According to PBEsol+DMFT, OsRuN4 (#10) (1 + 1 superlattice) has a max. long-lived d moment (PM state) of 0.085 μB, a largest instantaneous d-electron local moment of 1.421 μB and a mass enhancement m*/m of 1.050.